Task: estimate the r2SCAN result for B3AlN3As (Cm) (remark: doubtful: the result may have an error that comes from the set-up or the analysis).
Answer: mean distance from the B site to its first shell of neighbours 1.682 Å